DFT results

When YNiSi2 (Cmcm) is calculated with DFT-r2SCAN, the E_form is -0.87 eV per atom.